Calculated properties

WCrB (Immm), (100) surface, 6.1 Å film / HSE06 / density of states within about 0.2 eV of the Fermi level: 0.560 states/eV per atom
211 MAX phase Ta₂AlC, chromium on the aluminum site, 1 out of 8 / PBEsol (remark: doubtful) / net spin moment of the cell: 2.397 μB
magnesium cadmium zinc sulfide (MgCdZn₂S₄) (I-42m, No. 121), copper on the zinc site, 1 out of 8 / PBEsol+D3 (remark: doubtful: the moment doesn't fit the electron count, so bands are partly filled on this k-mesh) / net spin moment of the cell: 0.782 μB / largest spin moment on one atom: 0.259 μB
Ta₄Mo₃Ir intermetallic (Pmmm, No. 47), neutral iridium vacancy defect, 32-atom simulation cell / vdW-DF3-opt1 / density of states within about 0.4 eV of the Fermi level: 0.622 states/eV per atom
Sr₂Pd₄GeAs₃ (C222, No. 21), sodium on the strontium site, 1 out of 6 / r2SCAN+rVV10 / density of states within about 0.4 eV of the Fermi level: 0.485 states/eV per atom
molybdenum mononitride (P6₃/mmc, No. 194), chlorine on the nitrogen site, with 25% chlorine / r2SCAN+rVV10 / density of states within about 0.4 eV of the Fermi level: 0.485 states/eV per atom
NiAgCu₅ intermetallic (I4mm, No. 107), neutral copper on the silver site, 35-atom supercell, referenced to the pure elements / PBEsol / defect formation energy: -0.2 eV
Ag₂In intermetallic (I4₁/amd, No. 141), (101) surface plane, 8.2 Å thick / r²SCAN / work function: 4.3 eV
BaMg₂Sn₂ intermetallic (P4/nmm, No. 129), (100) surface plane, 9.7 Å thick / r²SCAN / density of states within about 0.2 eV of the Fermi level: 0.297 states/eV per atom
Ir3Rh (P63/mmc) / PBEsol / density of states within about 0.4 eV of the Fermi level: 1.142 states/eV per atom
cobalt(II) telluride (P4/nmm, No. 129) / PBEsol+DMFT / largest lasting moment of a d shell in the paramagnet: 0.245 μB / largest instantaneous moment of a d shell: 1.446 μB / mass enhancement of the quasiparticles: 1.406
ordered Zr₀.₂₅Ti₁.₇₅C (Pm, No. 6), neutral carbon vacancy defect (site 2 of 3), 36-atom simulation cell / r²SCAN / density of states within about 0.4 eV of the Fermi level: 0.685 states/eV per atom
Pt₅Al intermetallic (C2/m, No. 12), (100) surface plane, 22.9 Å thick / rev-vdW-DF2 / work function: 5.7 eV
wolframite-type indium niobate, zinc on the niobium site, 1 out of 4 / HSE06 / lattice constant a: 4.815 Å / lattice constant b: 5.832 Å / lattice constant c: 5.175 Å / mean distance from the doped site to its 6 nearest neighbours: 2.040 Å / change in volume per atom: 0.826 %
bismuth gallium oxide (Bi₃GaO₆) (P2₁/c, No. 14), (001) surface plane, 8.1 Å thick / HSE06 / calculated band gap: 3.5 eV
platinum gallium silicide (PtGaSi) (P4/nmm, No. 129), neutral silicon vacancy defect, 24-atom simulation cell / r²SCAN / density of states within about 0.4 eV of the Fermi level: 0.366 states/eV per atom